Simulation summary

compound & system & functional & remark & result \\
\hline
vacuum-separated ZrO₂ (-111) slab containing 5 cation layers and constructed from the monoclinic structure (space group P21/c) & each surface carrying 3 added NH₃ per 44 Å² & r2SCAN+rVV10 & not checked against measurements; sensitive to the arrangement of H; the k-mesh can miss a band edge & average ionization potential of the two surfaces 4.52 eV; mean of the top- and bottom-surface EAs 0.73 eV; calculated electronic band gap (counting any surface states) 3.80 eV \\
free-standing HfO₂ slab (parent phase: polar orthorhombic Pca21, orientation: (001), cation layers: 6) & polar c axis, 1 O replaced by N on the positive surface and as many H⁺ adsorbed on the negative surface per 26 Å² cell & r2SCAN+rVV10 & not checked against measurements; sensitive to the arrangement of H; the k-mesh can miss a band edge & ionisation energy EI on the P+ side 6.97 eV; ionisation potential at the negatively polarised face 6.41 eV; electron affinity (positive polarization face) 3.26 eV; EA of the negatively polarized surface 2.69 eV; calculated electronic band gap (counting any surface states) 3.72 eV \\
free-standing (01-11) film of 3 cation layers cut from hexagonal (P-3m1) La2O3 & bare slab, Miller indices for a 3.9 × 3.9 × 6.1 Å cell & one-shot HSE06 on r2SCAN+rVV10 orbitals and geometries & not checked against measurements; the k-mesh can miss a band edge & average ionization potential of the two surfaces 5.72 eV; mean of the top- and bottom-surface EAs 1.06 eV; calculated electronic band gap (counting any surface states) 4.66 eV \\
vacuum-separated Hf₀.₅Zr₀.₅O₂ (-111) slab containing 5 cation layers and constructed from the monoclinic structure (space group P21/c) & Hf and Zr ordered in alternating planes, 2 × (O → 2 F) per face per 44 Å² surface cell & r2SCAN+rVV10 & not checked against measurements; the k-mesh can miss a band edge & ionization energy of the surface with the higher vacuum level 9.18 eV; E_vac − E_VBM at the surface with the lower E_vac 8.31 eV; depth of the conduction band minimum below the higher of the two surface vacuum levels 4.84 eV; E_vac − E_CBM on the side where the vacuum level is lower 3.97 eV; calculated electronic band gap (counting any surface states) 4.34 eV \\
free-standing (100) film of 7 cation layers cut from body-centred tetragonal (P42/mnm) AlN & bare slab, Miller indices for a 5.3 × 5.3 × 3.1 Å cell & r2SCAN+rVV10 & the same calculation in HSE06 missed its lab check; the k-mesh can miss a band edge & ionisation energy I from bulk Ev (mean of top and bottom faces) 6.21 eV \\
vacuum-separated HfO₂ (-111) slab containing 6 cation layers and constructed from the monoclinic structure (space group P21/c) & bare, doped with 1 Si for Hf per 44 Å² cell, dopants in the middle layers & one-shot HSE06 on r2SCAN+rVV10 orbitals and geometries & not checked against measurements; the k-mesh can miss a band edge & ionization energy of the surface with the higher vacuum level 7.63 eV; E_vac − E_VBM at the surface with the lower E_vac 7.55 eV; depth of the conduction band minimum below the higher of the two surface vacuum levels 2.15 eV; E_vac − E_CBM on the side where the vacuum level is lower 2.07 eV; calculated electronic band gap (counting any surface states) 5.48 eV \\